Computed values

r2SCAN meta-GGA gives Sc4Sb3Se in Cmmm (remark: −0.85 eV on another face) an adsorption energy of NH2 by r2SCAN of -0.33 eV.